First-principles data

According to r2SCAN ΔSCF on r2SCAN+rVV10 geometries, an F atom (bonded to Si; one of 2 alike) of intact adsorbed SiF4 on monoclinic HfO2 with a fluorinated (001) face carrying bridging fluorine at an areal density of 7.6 nm⁻² (coverage 0.95 per nm²) (remark: not checked against measurements; one of several forms of this termination; the surface is metastable, as it has a lower form; at best metastable, as a reacted form is lower) has a F 1s binding energy shift relative to F bonded to Si in gas-phase SiF4 of -2.39 eV, an initial-state term of ΔEB(F 1s) relative to F attached to Si in SiF4 gas of -1.00 eV and an electronic relaxation part of the fluorine 1s XPS shift, referenced to F attached to Si in SiF4 vapour of -1.39 eV.